First-principles data

We ran r2SCAN with spin–orbit coupling on n-type carriers in AuCl (gold(I) chloride) (I4_1/amd) and found that its thermopower S with 1e+18 carriers/cm³ at 900 K is -429 μV/K, its thermopower S with 1e+19 carriers/cm³ at 900 K is -241 μV/K and its thermopower S with 1e+20 carriers/cm³ at 900 K is -116 μV/K. We ran HSE06 with spin–orbit coupling on p-type conduction in MgAgSb (magnesium silver antimonide) (F-43m) and found that its thermopower S with 1e+18 carriers/cm³ at 900 K is -1 μV/K, its thermopower S with 1e+19 carriers/cm³ at 900 K is -1 μV/K, its thermopower S with 1e+20 carriers/cm³ at 900 K is 1 μV/K and its thermopower S with 1e+21 carriers/cm³ at 900 K is 19 μV/K. When holes in Ba3Zr2S7 (I4/mmm) is calculated with r2SCAN with spin–orbit coupling (remark: The undoped crystal's own electrons and holes change the coefficient by 10 μV/K or more up to 10¹⁸ per cm³ at 600 K and up to 10¹⁹ at 900 K, and the second set's often at heavier doping and lower temperature too. Those values, of which some even have their sign reversed, hang on the gap, and on giving electrons and holes the same relaxation time. r2SCAN usually makes a gap too narrow. HSE06 gives these bands a gap of 1.24 eV), the thermopower S with 1e+18 carriers/cm³ at 900 K is -264 μV/K, the thermopower S with 1e+19 carriers/cm³ at 900 K is 448 μV/K, the thermopower S with 1e+20 carriers/cm³ at 900 K is 376 μV/K and the thermopower S with 1e+21 carriers/cm³ at 900 K is 196 μV/K. We ran r2SCAN with spin–orbit coupling on holes in Na2MgPb (P63/mmc) (remark: The undoped crystal's own electrons and holes change the coefficient by 10 μV/K or more up to 10²⁰ per cm³ at 300 K, up to 10²⁰ at 600 K and up to 10²⁰ at 900 K, and the second set's often at heavier doping and lower temperature too. Those values, of which some even have their sign reversed, hang on the overlap, and on giving electrons and holes the same relaxation time. r2SCAN can close a real gap. HSE06 gives these bands no gap) and found that its thermopower S with 1e+18 carriers/cm³ at 900 K is -24 μV/K, its thermopower S with 1e+19 carriers/cm³ at 900 K is -22 μV/K, its thermopower S with 1e+20 carriers/cm³ at 900 K is 1 μV/K and its thermopower S with 1e+21 carriers/cm³ at 900 K is 57 μV/K.